According to DFT-PBEsol, Ti2CAs in R-3m has an elastic Debye temperature θD of 396.3 K. At the vdW-DF3-opt1 level, a neutral Mo-on-Ti antisite (site 4 of 4) in Ti5Mo3 in Pmm2 (32-atom cell) shows a density of states within about 0.4 eV of the Fermi energy of 1.425 states/eV per atom. According to DFT (r2SCAN), a (101)-oriented film of Sc3Ru2Pt (about 12 Å thick ({310} on the underlying cubic axes), with Rh for the outermost Ru) has a vacuum work function of 3.3 eV. At the hybrid DFT (HSE06) level, the RuB (010) surface in Immm (4.9 Å film) (remark: doubtful: it includes the strain energy of another functional's geometry) shows a specific surface energy of 3.5 J m⁻². According to SevenNet-l3i5 (machine-learned potential), Ag2In2S3O in Pm has a volume of 21 A^3/atom. At the DFT-PBEsol level, a neutral Se vacancy in Fe2Te3Se in Pm (24-atom cell, from the pure elements) shows an E_form of 3.4 eV. According to vdW-DF-cx, the RhNi3 (111) surface in Pm-3m (6.2 Å film) (remark: doubtful: it includes the strain energy of another functional's geometry) has a specific surface energy of 2.6 J m⁻². According to DFT-PBEsol, the VMo5 (100) surface in Cmmm (4.4 Å film) (remark: doubtful) has a density of states within about 0.2 eV of the Fermi energy of 1.165 states/eV per atom. According to DFT-PBEsol, a (0001)-oriented film of Au3Sb2 (about 8 Å thick, with Cu for the outermost Au) has an average nearest-neighbor distance of 2.599 angstrom, a separation of the outermost nuclei along the surface normal of 5.932 angstrom and a distance from a substituted site to the nearest host atom in the film of 2.540 angstrom. According to DFT (LDA), Bi substituting for Zn (site 1 of 2) in Zn3Ta2O8 in C2/c (1 in 6) (remark: doubtful: it includes the strain energy of another functional's geometry) has a substitution energy E_sub of 3.3 eV. At the DFT-PBEsol level, a neutral Nb-on-Ta antisite in TaNbRu5Co in P4/mmm (32-atom cell) shows a density of states within about 0.4 eV of the Fermi energy of 1.105 states/eV per atom. At the CAM-B3LYP level, a Mn dopant on a Zn site (site 1 of 2) in Cd3ZnS4 in P3m1 (1 in 6) shows a calculated maximum gap around the Fermi energy of 4.909 eV, a calculated energy gap between occupied and unoccupied states of 4.909 eV, a net spin magnetisation per cell of 5 μB and a maximum atom-resolved spin moment of 4.486 μB. At the DFT (r2SCAN) level, a (010)-oriented film of TiRu3Al2 (about 13 Å thick ({110} on the underlying cubic axes), with Ga for the outermost Al) shows a vacuum work function of 4.7 eV. At the DFT (r2SCAN) level, a neutral interstitial O atom in Mg3Y3Rh2Zn in P31m (27-atom cell) shows a maximum displacement of a host atom from its unrelaxed position of 0.201 angstrom. According to DFT-PBEsol, AlInGaTe3 in C2/m has a volume of 26 A^3/atom. According to DFT (r2SCAN), CoAl3 in P42/mnm has a volume of 15 A^3/atom. According to DFT (r2SCAN), the LaRh4Ge2 (001) surface in P42/mnm (9.7 Å film) has a vacuum work function of 4.1 eV. At the DFT-PBEsol level, a neutral Pt-on-In antisite in Pt6CuIn in P4/mmm (32-atom cell) (remark: doubtful: the average over energy may be far from the value at the Fermi level itself, and can even change the other way) shows a density of states within about 0.4 eV of the Fermi energy of 0.879 states/eV per atom. According to optB88-vdW, an As dopant on a S site (next to 2 Au) in LaAuS2 in Pc (1 in 16) (remark: doubtful: it includes the strain energy of another functional's geometry) has a substitution energy E_sub of 2.0 eV. According to hybrid DFT (HSE06), an Au dopant on a Ge site in Sr2GeAsSb in P-1 (1 in 6) has a substitution energy E_sub of -0.7 eV. At the r²SCAN+D3(BJ)-ATM+SOC level, the SrPtCuAl5 (010) surface in Imm2 (18.2 Å film) (remark: doubtful: it includes the strain energy of another functional's geometry) shows a specific surface energy of 1.5 J m⁻². At the MS0 level, a Se dopant on a S site (next to 2 Cr, 1 Ga and 1 Ti) in Ti2Cr2GaS8 in Imm2 (1 in 16) (remark: doubtful: it includes the strain energy of another functional's geometry) shows a substitution energy E_sub of 0.4 eV. At the DFT (LDA) level, the neutral Pd self-interstitial in PdNb2S6 in C2/m (27-atom cell) shows a density of states within about 0.4 eV of the Fermi energy of 0.257 states/eV per atom. According to r²SCAN+SOC, a Zr dopant on a Hf site in Mg2HfIn in P4/mmm (1 in 8) (remark: doubtful: it includes the strain energy of another functional's geometry) has a substitution energy E_sub of -0.5 eV.